DD-RSH-CAM predicts that niobium substituting for magnesium in cubic CdMg$_{3}$Te$_{4}$ (P$\bar{4}$3m) (alloy with ordered site occupancies) has an emission FWHM at 300 K for hole capture in charge state 0 of 0.31 eV.
DD-RSH-CAM predicts that the iron interstitial in GaSb (remark: an unsure finite-size correction; a lower state may be missing; this method missed its lab check on levels) has a luminescence band width at 300 K for capture of an electron by the defect with charge +2 of 0.14 eV.
DD-RSH-CAM gives Bi on Al's site in InAlP2 (P-4m2) a luminescence band width at 300 K for capture of an electron by the defect with charge +1 of 0.24 eV.
hybrid DFT (HSE06) gives the manganese interstitial in CuAu-ordered AlAs$_{2}$Ga (P$\bar{4}$m2) (alloy with ordered site occupancies) (remark: a lower state may be missing; this method missed its lab check on levels) an emission FWHM at 300 K for hole capture in charge state +1 of 0.45 eV.
DD-RSH-CAM gives rhodium substituting for aluminum in YAG (Al$_{5}$O$_{12}$Y$_{3}$) (substitutional site 16a, coordination number 6 with O ligands, mean bond length at the site 1.92 Å) a luminescence band width at 300 K for capture of an electron by the defect with charge +1 of 0.71 eV.
hybrid DFT (HSE06) predicts that bismuth substituting for sulfur in cubic CdS (F$\bar{4}$3m) (remark: not checked against measurements) has an emission FWHM at 300 K for hole capture in charge state -1 of 0.35 eV.
hybrid DFT (HSE06) gives vanadium substituting for indium in monoclinic Al$_{7}$InN$_{8}$ (Cm) (alloy with ordered site occupancies) (remark: this method missed its lab check on levels) an emission FWHM at 300 K for hole capture in charge state 0 of 0.64 eV.
DD-RSH-CAM gives nickel substituting for tin in ordered inverse spinel O$_{4}$SnZn$_{2}$ (P4$_{1}$22) (remark: this method missed its lab check on levels) an emission FWHM at 300 K for hole capture in charge state -2 of 0.65 eV.